r²SCAN+rVV10 gives Ta at the Mg position (Ta(Mg)) in tetragonal ordered Mg₀.₅Zn₀.₅Se (P4̄m2) (an ordered alloy) a distance from the Ta atom to its nearest neighbour, Se (charge +3) of 2.42 Å, a displacement of the Ta atom from the lattice site (charge +3) of 0.01 Å, a distance from the Ta atom to its nearest neighbour, Se (charge +2) of 2.47 Å, a displacement of the Ta atom from the lattice site (charge +2) of 0.00 Å, a distance from the Ta atom to its nearest neighbour, Se (charge +1) of 2.53 Å and a displacement of the Ta atom from the lattice site (charge +1) of 0.01 Å.